1. IrCo3 [P6_3/mmc, No. 194], (0001) surface, film thickness 4.1 Å: GGA-PBE density of states N(E) averaged over approximately EF ± 0.2 eV 1.044 states/eV per atom, spin polarisation of the electronic states near the Fermi level -19.30 %, maximum spin magnetic moment on a single atom 1.799 Bohr magnetons
2. ordered Sn0.5Ge0.5 [R-3m, No. 166], (0001) surface, H-terminated 14.1 Å slab: GGA-PBE (remark: doubtful) density of states N(E) averaged over approximately EF ± 0.2 eV 0.029 states/eV per atom
3. Al3Ir [R-3m, No. 166]: r2SCAN+rVV10 density of states N(E) averaged over approximately EF ± 0.2 eV 0.371 states/eV per atom
4. ordered W0.5Mo0.5 [Cmmm, No. 65], (100) surface, film thickness 6.3 Å: GGA-PBEsol density of states N(E) averaged over approximately EF ± 0.2 eV 1.315 states/eV per atom